First-principles data

1. 4H-carborundum, Cl on the C site complexed with As on the Si site, polytype 4H, total charge Q = +1, local symmetry Cs: HSE06 at r2SCAN's lattice mean distance from Cl to 2 Si neighbours (for the defect's Cl) 2.205 Å